Within DFT (r2SCAN), the RuNi4Al5(100) surface (space group C2/m) (5.9 Å thick film) is found to have a vacuum work function of 4.35 eV.
Y2CoNi3As4 (space group C222) was studied in DFT (PBEsol) (remark: doubtful: it relaxed to a cell whose proportions differ from the given one's by over 8%), where its near-Fermi-level density of states (DOS, window half-width ≈ 0.4 eV) equals 0.526 states/eV per atom, its spin polarization around the Fermi energy equals -12.98 % and its highest spin magnetic moment among all atomic sites equals 0.519 μ_B.
the Pd6ZnSi(100) surface (space group I4/mmm) (8.1 Å thick film) was studied in HSE03, where its vacuum work function equals 4.81 eV.
The (101) surface of Y5PtAu4 (space group P4/mmm) (10.4 Å film) was studied in MS-PBEl, where its near-Fermi-level density of states (DOS, window half-width ≈ 0.2 eV) equals 0.686 states/eV per atom.
Within r2SCAN+rVV10, the (0001) surface of Mn3N2 (space group R-3c) (6.8 Å film) is found to have a near-Fermi-level density of states (DOS, window half-width ≈ 0.2 eV) of 0.493 states/eV per atom, a spin polarization around the Fermi energy of 35.72 % and a highest spin magnetic moment among all atomic sites of 3.502 μ_B.
the Y2Ga2Se(11-20) surface (space group R-3m) (6.1 Å thick film) was studied in DFT (LDA), where its near-Fermi-level density of states (DOS, window half-width ≈ 0.2 eV) equals 0.685 states/eV per atom.
Within rev-vdW-DF2, a free-standing 2D crystal of Ni2AsSe2 (space group P63/mmc) (number of layers: 1) is found to have a near-Fermi-level density of states (DOS, window half-width ≈ 0.2 eV) of 0.541 states/eV per atom.
Within DFT (r2SCAN), a Se_{N} center (6-fold site) in CaTiN2 (space group Pmmn) (substituted fraction x = 1/16) is found to have a unit-cell edge length a of 3.636 Å, a cell length b of 3.961 Å, a unit-cell edge length c of 7.680 Å, a mean shortest interatomic distance from the doping site of 2.388 Å and a ΔV/V (per-atom volumes) of 3.543 %.
Cs2Ca2H2ClF3 (space group Fmmm) was studied in HISS, where its compression modulus equals 36 GPa.
A neutral Mo-on-Se antisite (site 3 of 4) in a sheet of WMo3Se4Te4 (72-atom cell) was studied in DFT (PBEsol) (remark: doubtful), where its CBM depth below vacuum equals 4.45 eV.
Within PET-OMat-S (machine-learned potential), a neutral Ta_{Co} center (site 1 of 2) in TaCo6Al (space group P-6m2) (24-atom host supercell, chemical potentials taken from the elemental phases) is found to have an E_form of 0.56 eV.
Within rev-vdW-DF2, a Ga_{Ta} center (6-fold site) in ε-TaN (space group P-62m) (substituted fraction x = 1/18) is found to have a near-Fermi-level density of states (DOS, window half-width ≈ 0.4 eV) of 0.138 states/eV per atom.
Within DFT (PBEsol), the BaPtGa3(100) surface (space group I4mm) (13.4 Å thick film) is found to have a surface energy of 0.93 J/m^2.
the Co3PtNi3(0001) surface (space group P63/m) (8.2 Å thick film) was studied in DFT (r2SCAN), where its magnetic moment per atom equals 1.23 μB/atom.
Ni4Si (space group I4/m) was studied in DFT (r2SCAN), where its near-Fermi-level density of states (DOS, window half-width ≈ 0.2 eV) equals 1.101 states/eV per atom.
Within hybrid DFT (HSE06), a neutral V_{Zr} center in Zr2InGa2 (space group P4/mbm) (supercell size: 30 atoms) is found to have a near-Fermi-level density of states (DOS, window half-width ≈ 0.4 eV) of 0.342 states/eV per atom.